DFT results

Calculations on atomic Cl adsorbed on hydroxylated tetragonal SrTiO3(001), SrO-ended, with 3.3 OH that bridge two Sr and 3.3 lattice OH per nm² (coverage 0.83 per nm²) with rev-vdW-DF2//r²SCAN+rVV10 (remark: not checked against measurements; the real surface's reconstruction is left out; the surface is metastable, as it has a lower form; a bond of the surface opens) yield an adsorbate binding energy Eb (more negative = stronger binding) of -1.80 eV and an E_ads (vs. ½ Cl2) of -0.38 eV. With transition-state theory on optB88-vdW//r²SCAN+rVV10, we obtain for bis(ethylcyclopentadienyl)ruthenium adsorbed on a full inhibitor layer of benzotriazole (bound by benzotriazole → C6H4N3* + ½ H2; 4.7 per nm²) on clean Cu(111) (surface cell area 1.48 nm²) (remark: not checked against measurements; with estimated vibrations) a log10 of the molecular desorption rate constant in s⁻¹ at 150 °C of 10.6, a log10 of the molecular desorption rate constant in s⁻¹ at 250 °C of 12.0 and a log10 of the molecular desorption rate constant in s⁻¹ at 350 °C of 13.0. Calculations on the reaction O(surface) + 2 HF(g) → 2 F(surface) + H2O(g) on rearranged form of fluorinated rutile TiO2(110), with terminal F and bridging F, after replacing 1.7 O per nm² by 2 F each (1.15 nm² supercell) with RPBE//r²SCAN+rVV10 (remark: not checked against measurements; a rebuilt layer, which a real surface needn't reach; sensitive to the slab's thickness) yield a mean differential reaction energy over the range from zero to this coverage of -0.88 eV and a mean energy change of the reaction on going from 0.9 nm⁻² to this coverage of -1.05 eV. With r²SCAN+rVV10, we obtain for non-polar orthorhombic HfO2 (space group Pbcn) with substitutional molybdenum at 12.5% of cation sites and charge-compensating vacancies at 6.25% of cation sites (fully relaxed, single Hf26Mo4O64 SQS) (remark: not checked against measurements) a short lattice constant of the pseudocubic cell of 4.870 Å, an intermediate pseudocubic lattice constant of 5.183 Å and a longest pseudocubic lattice parameter of 5.702 Å. With LAK on r²SCAN geometries, we obtain for an O atom (bonded to 3 In and 1 Ga; to 2 In and 1 Ga without the defect; 3.30 Å from the defect) at interstitial H (charge -1; as a hydroxyl; nearest metals In at 2.6 Å, In at 2.7 Å, In at 2.7 Å, Zn at 2.8 Å and Ga at 2.9 Å) in amorphous 5:1:6 indium-gallium-zinc oxide (remark: such values missed their lab check; a learned potential made the glass; metals trap two of the electrons, and in HSE06 such forms are almost never as stable as charge +1; includes a lasting rearrangement of the glass) a ¹⁷O quadrupole coupling C_Q (eQV_zz/h) of 2.02 MHz. With r²SCAN on r²SCAN+rVV10 geometries, we obtain for a C atom (in CO; bonded to O, and to 3 W of the surface) of the adsorbed product of the step Mo(CO)6 → Mo(CO)5* + CO* on clean W(110) (adsorbed at an areal density of 0.88/nm²) (remark: the product may have lower forms) a ground-state Bader charge of C of 0.02 e, a final-state Bader charge of C, including the core-hole charge of -0.57 e and a Bader electron gain ΔN of the adsorbate in response to core ionization (overestimates the transferred charge) of 1.10. Calculations on a gallium substitutional neighboring the carbon interstitial in Si (lowest formation energy configuration for each q) with DFT-HSE06 yield a formation energy relative to the unstrained crystal at -1.5% hydrostatic volume strain, defect charge 0 of 102 meV, a formation energy relative to the unstrained crystal at +1.5% hydrostatic volume strain, defect charge 0 of -101 meV, a strain-induced change in formation energy of the defect in charge state 0, most favourable orientation, (001) biaxial strain of -2% of -142 meV, a strain-induced change in formation energy of the defect in charge state 0, most favourable orientation, (001) biaxial strain of +2% of -333 meV, a change in defect formation energy at -1% strain under uniaxial stress along [110] for charge state 0, most favorable orientation of -101 meV and a change in defect formation energy at +1% strain under uniaxial stress along [110] for charge state 0, most favorable orientation of -79 meV. With ωB97X-D3(BJ), we obtain for gaseous GeEt3 (name: triethylgermanium) a Ge partial atomic charge (Hirshfeld) of 0.26 e, a Hirshfeld charge q(Et) of each ethyl ligand of -0.09 e, an integrated spin density on the Ge atom (Hirshfeld partitioning) of 0.73 and a Hirshfeld spin population on each ethyl ligand of 0.09. With DFT-HSE06, we obtain for interstitial Fe in monoclinic HfO2 in P21/c (in the lowest form on its migration path) (remark: a rival form or path lies close; the supercell may bias an open shell's anisotropy; not checked against measurements) a lowest principal value of the force dipole tensor at defect charge q = +3, Fermi level at the top of the valence band (positive when it dilates the crystal) of 3.1 eV, a P2 (principal elastic dipole components ordered P1 ≤ P2 ≤ P3, positive = expansive), q = +3, EF = E_VBM of 11.6 eV and a largest eigenvalue of the defect force-dipole tensor at charge +3, with the Fermi level at the valence band edge (positive when the defect expands the lattice) of 18.4 eV. Calculations on MoO2Cl2 adsorbed on a full inhibitor layer of methanethiol (bound by MeSH → CH3S* + ½ H2; 7.8 per nm²) on bare Mo(110) (1.54 nm² cell) with r²SCAN+rVV10 (remark: not checked against measurements; the adsorbed precursor is ionized, so this holds only at about one per cell) yield a molecular adsorption energy (negative if bound) of -1.19 eV. Calculations on the junction with 6 atomic layers of NaCl-type TiN(001) sandwiched between bcc Mo(110) electrodes (bottom-to-top order, 7:5:7 commensurate interface supercell (surface cells per layer), max. strain 2.6%, layer-to-layer twist of close-packed rows 9°, then 9°) with DFT-r2SCAN (remark: this method missed its lab check; an idealized interface) yield an adhesion energy between the TiN and the upper Mo of 2.65 J m-2. With rev-vdW-DF2, we obtain for *CHC → *C2 + *H on the Ni/Si-terminated NiSi(111) facet (remark: this method missed its lab check; the surface itself rearranges) a reaction barrier measured from the adsorbed reactant of 0.98 eV. With DFT-HSE06, we obtain for wz-AlN:Be,Sn with 12.5% Be and 12.5% Sn as percentages of all cation sites (fully relaxed, single Al36Be6Sn6N48 SQS) (remark: not checked against measurements) an a-axis length of 3.125 Å and a c of 4.996 Å. With r²SCAN+rVV10, we obtain for AlN (wurtzite), Gd content 8.33% of cation sites ((0001) epitaxial film, +3% biaxial strain, alloy modeled by one Al44Gd4N48 SQS) an ECN of Al of 4.0, an average bond distance of Al to its bonded neighbors of 1.926 Å, an ECN of Gd of 4.3, an average bond distance of Gd to its bonded neighbors of 2.261 Å, an ECN of N of 3.8 and an average bond distance of N to its bonded neighbors of 1.934 Å. With CCSD(T)//ωB97X-D3(BJ), we obtain for gaseous NI2 (name: nitrogen diiodide) (remark: not checked against measurements; a ground state's spin is unsure) an adiabatic ionization potential of 8.95 eV. Calculations on cobalt on the molybdenum site in MoN in Pnma (chemical potentials bounded by the elemental phases or spontaneous vacancy formation, competing compounds not considered) with DFT-r2SCAN (remark: not checked against measurements; the perfect host can distort, which makes this less sure) yield a solution energy of Co under Mo-rich conditions, relative to bulk Co of 1.22 eV and a solution energy of Co under N-rich conditions, relative to bulk Co of 0.20 eV. With r²SCAN on r²SCAN+rVV10 geometries, we obtain for one Ar atom in non-crystalline SiBCN with 8 atom % H (represented by Si28B24N54C8H10) (remark: not checked against measurements; the glass is a bond-switching model; in some cells counted from a lower form of the glass) a solution energy at the most stable site (relative to the free gas, negative if bound, median of 5 cells) of -0.05 eV. With ωB97M-V/C-PCM//B3LYP-D4, we obtain for aqueous Ge-Si oxidation by CH3CO3H (SiGe cluster model: GeH3-SiH3) (explicit solvation by 3 extra H2O, etchant conc. 1 M, nonconcerted oxidation, alternate mechanism to the lowest found) (remark: this method missed its lab check; ωB97M-V's barriers for Ge and SiGe are far above those from measured etch rates) a Gibbs free energy barrier at 25 °C (largest rise from the reactants or any preceding minimum) of 129.0 kJ mol⁻¹. With DFT-r2SCAN, we obtain for BaPtAs2 in Cmcm (r2SCAN-relaxed structure, c < a < b) an a-axis ρ₀λ figure of merit in the constant-mean-free-path approximation of 18.7 ×10⁻¹⁶ Ω m², a ρ₀λ product along b (constant mean free path approximation) of 53.1 ×10⁻¹⁶ Ω m², a ρλ along the c axis at constant λ of 16.1 ×10⁻¹⁶ Ω m² and a resistivity scaling figure of merit ρλ (constant-λ approximation, from orientation-averaged σ) of 22.3 ×10⁻¹⁶ Ω m². Calculations on CHNC(CH3)NC adsorbed on Al/Co-terminated CoAl(110) with RPBE//rev-vdW-DF2 (remark: the same calculation in rev-vdW-DF2 missed its lab check) yield a reaction energy to form it from the gases CH4, NH3 and H2 of 6.51 eV. Calculations on L12 ZrIr3 in Pm-3m with RPBE (remark: not checked against measurements) yield an e-ph coupling constant of 0.368, a transport electron-phonon coupling constant λtr of 0.382 and a logarithmic average phonon frequency ω_log of 15.6 meV. Calculations on an In atom (neighbours O at 2.12, 2.14, 2.16, 2.16, 2.25 and 2.33 Å; nearest metal Ga at 3.08 Å; 4.63 Å from the defect) at an O vacancy (charge +1; the missing O was bonded to 1 In, 1 Ga and 1 Zn; nearest metals Ga at 1.7 Å, In at 2.2 Å, Zn at 3.0 Å, Zn at 3.4 Å and Zn at 3.8 Å) in low-density amorphous InGaZnO4 (5.24 g/cm³) with HSE06 on r²SCAN geometries (remark: a learned potential made the glass; this form is never the stable one in HSE06) yield a spin-up minus spin-down s-electron count in the atomic PAW sphere of -0.001 electrons, a p contribution to the atom's net spin in its projector augmented-wave (PAW) sphere of -0.001 electrons and a spin-up minus spin-down d occupation in the atom's PAW sphere of 0.000 electrons. With r²SCAN+rVV10//rev-vdW-DF2, we obtain for SiCl2I2 on a tetragonal MoSi2(110) surface terminated by both Mo and Si atoms (remark: the same calculation in rev-vdW-DF2 missed its lab check on binding energies) an adsorption free energy in the harmonic approximation at 200 °C and 10 Pa of -1.28 eV, an adsorption free energy in the harmonic approximation at 300 °C and 10 Pa of -1.01 eV and an adsorption free energy in the harmonic approximation at 400 °C and 10 Pa of -0.75 eV. Calculations on the reaction O-H* + Ru(tmm)(CO)3 → O-Ru(CO)3(tmm·H)* (Ru(tmm)(CO)3 = tricarbonyl(trimethylenemethane)ruthenium) on TiN(111) + 1 ML O (next-layer N sites) + 1/3 ML H (on O) (0.93 nm² supercell, gas pressure 10 Pa) with transition-state theory on r²SCAN+rVV10 (remark: this method missed its lab check on sticking probabilities; a structure isn't fully relaxed; the product can fall back, so it assumes a further step that takes 1 s; the saddle may be that of another motion) yield a log10(net TOF / s⁻¹) at 150 °C, without competing reactions of -10.9, a log10(net TOF / s⁻¹) at 250 °C, without competing reactions of -9.0, a log10(net TOF / s⁻¹) at 350 °C, without competing reactions of -9.0 and a log10(net TOF / s⁻¹) at 450 °C, without competing reactions of -9.7.